First-principles data

| compound | space group | case | theory | volume [Å³/atom] |
|---|---|---|---|---|
| BeCdO$_{2}$ | I$\bar{4}$2d | -1% uniaxial strain along [100] | PBEsol | 10.4 |
| Mg$_{2}$SCl$_{2}$ | P$\bar{3}$m1 | - | LDA | 19.3 |